r2SCAN predicts that the (100) tetragonal GeSc2Te4 surface (I-4m2, No. 119) (14.6 Å thick) has a surface energy of 0.28 J/m2.
EAM (force field) gives the (010) orthorhombic CoZr4 surface (Ibam, No. 72) (12.6 Å thick) a surface energy of 1.38 J/m2.
SevenNet-l3i5 (machine-learned potential) predicts that the (110) tetragonal InAg2Y3 surface (P4/mmm, No. 123) (10.2 Å thick) has a surface energy of 0.64 J/m2.
optB88-vdW gives the (100) orthorhombic Pt3W surface (Pmmn, No. 59) (6.8 Å thick) (remark: doubtful: it includes the strain energy of another functional's geometry) a surface energy of 2.13 J/m2.
r²SCAN+SOC predicts that the (110) surface of Ti2NbRu3 (P4/mmm) (8.7 Å film) (remark: doubtful: it includes the strain energy of another functional's geometry) has a surface energy of 2.51 J/m2.
HSE06 predicts that the (101) tetragonal AgEuSeF surface (P4/nmm, No. 129) (11.1 Å thick) (remark: doubtful: it includes the strain energy of another functional's geometry) has a surface energy of 0.58 J/m2.
PET-OMAD-S (machine-learned potential) gives the (001) orthorhombic SnCa2Ba surface (Cmcm, No. 63) (4.5 Å thick) a surface energy of 0.48 J/m2.
PBEsol predicts that the (11-20) rhombohedral Al2NiSr surface (R3m, No. 160) (10.5 Å thick) has a surface energy of 1.09 J/m2.
HSEsol predicts that the (0001) hexagonal Zn3Mo surface (P63/mmc, No. 194) (11.1 Å thick) (remark: doubtful: it includes the strain energy of another functional's geometry) has a surface energy of 2.12 J/m2.
MS-PBEl predicts that the (11-20) surface of LaAuAs (P3m1) (8.8 Å film) (remark: doubtful: it includes the strain energy of another functional's geometry) has a surface energy of 0.82 J/m2.
r²SCAN+D3(BJ)-ATM gives the (11-20) surface of AgAl6 (R-3m) (4.3 Å film) (remark: doubtful: it includes the strain energy of another functional's geometry) a surface energy of 1.22 J/m2.
PBEsol gives the (110) cubic InAuPdY surface (F-43m, No. 216) (7.2 Å thick) a surface energy of 1.09 J/m2.
PET-MAD-S 1.6 (machine-learned potential) predicts that the (110) tetragonal GaZn4Ba5 surface (P4/mmm, No. 123) (8.5 Å thick) has a surface energy of 0.46 J/m2.
PET-OMat-S (machine-learned potential) gives the (100) tetragonal ordered In0.8Al0.2P0.6Sb0.4 surface (I-4m2, No. 119) (4.3 Å thick) a surface energy of 0.41 J/m2.
HISS predicts that the (100) tetragonal BiIn3Ba surface (I4mm, No. 107) (7.3 Å thick) (remark: doubtful: it includes the strain energy of another functional's geometry) has a surface energy of 0.39 J/m2.
LDA predicts that the (10-10) hexagonal Sn2Ga3RhY3 surface (P-62m, No. 189) (12.4 Å thick) (remark: doubtful: it includes the strain energy of another functional's geometry) has a surface energy of 1.12 J/m2.
SevenNet-l3i5 (machine-learned potential) predicts that the (11-20) hexagonal ordered Zr0.5Ti0.5B2 surface (P6/mmm, No. 191) (6.2 Å thick) has a surface energy of 2.74 J/m2.
PBEsol gives the (0001) rhombohedral GaAg2Ca4 surface (R-3m, No. 166) (8.3 Å thick) a surface energy of 0.49 J/m2.
r2SCAN gives the (11-20) rhombohedral ordered In0.2Ga0.8As0.2Sb0.8 surface (R3m, No. 160) (8.6 Å thick) a surface energy of 0.47 J/m2.
PBEsol gives the (100) tetragonal CoSrSi surface (P4/nmm, No. 129) (5.8 Å thick) a surface energy of 1.19 J/m2.
HSE06 gives the (010) orthorhombic SnAu3La3Mg2 surface (Amm2, No. 38) (13.1 Å thick) (remark: doubtful: it includes the strain energy of another functional's geometry) a surface energy of 1.12 J/m2.
r2SCAN gives the (100) orthorhombic Cu2RbI3 surface (Pnma, No. 62) (13.9 Å thick) a surface energy of 0.09 J/m2.
r²SCAN+SOC gives the (110) tetragonal Mo4Ta5 surface (I4/mmm, No. 139) (20.4 Å thick) (remark: doubtful: it includes the strain energy of another functional's geometry) a surface energy of 2.79 J/m2.
r2SCAN gives the (10-11) rhombohedral Au3Y2Ca2 surface (R-3m, No. 166) (8.5 Å thick) a surface energy of 0.81 J/m2.
LDA gives the (100) tetragonal Al2InZn2 surface (I4/mmm, No. 139) (9.9 Å thick) (remark: doubtful: it includes the strain energy of another functional's geometry) a surface energy of 1.04 J/m2.
HSE06 gives the (100) tetragonal SnPd2BaSb surface (P4/nmm, No. 129) (9.3 Å thick) (remark: doubtful: it includes the strain energy of another functional's geometry) a surface energy of 0.75 J/m2.
PBEsol predicts that the (110) cubic ZnRu2V surface (Fm-3m, No. 225) (8.4 Å thick) has a surface energy of 2.47 J/m2.
r2SCAN gives the (101) tetragonal AlHf4P surface (P4/mcc, No. 124) (4.1 Å thick) a surface energy of 1.96 J/m2.
r²SCAN+SOC gives the (110) tetragonal Ru3WSi2 surface (P4/mmm, No. 123) (8.1 Å thick) (remark: doubtful: it includes the strain energy of another functional's geometry) a surface energy of 2.39 J/m2.
HISS predicts that the (110) tetragonal Al4CoIr5 surface (P4/mmm, No. 123) (8.4 Å thick) (remark: doubtful: it includes the strain energy of another functional's geometry) has a surface energy of 2.76 J/m2.
PBEsol gives the (10-10) rhombohedral Cr3V3Ge2 surface (R32, No. 155) (5.6 Å thick) (remark: doubtful) a surface energy of 2.91 J/m2.
MACE-MPA-0 (machine-learned potential) gives the (11-20) trigonal BiSnAuNi surface (P3m1, No. 156) (6.3 Å thick) a surface energy of 0.65 J/m2.